Calculated properties

periclase (MgO), magnesium-site boron neighboring magnesium-site scandium (B_Mg–Sc_Mg), charge -1, spin 1/2, about Cs symmetry, nucleus: Mg with 6 O at 2.05 to 2.12 Å, 3.31 Å from the atom with the most spin; HSE06; CQ(²⁵Mg) -0.81 MHz; net unpaired spin inside the atomic Voronoi polyhedron 0.006 electrons; local s-channel spin population (PAW-sphere projection) 0.002 electrons; PAW-sphere p spin population of the atom 0.001 electrons; d-projected spin magnetization within the atom's PAW sphere 0.001 electrons
alpha-Al2O3 (R-3c), Ga on Al's site next to Mg on Al's site, charge 0, spin 1/2, about C1 symmetry, nucleus: Mg with 6 O at 1.94 to 2.07 Å, part of the defect, 2.02 Å from the atom with the most spin; DD-PBE0 on HSE06 geometries; CQ(²⁵Mg) 5.49 MHz; net unpaired spin inside the atomic Voronoi polyhedron -0.002 electrons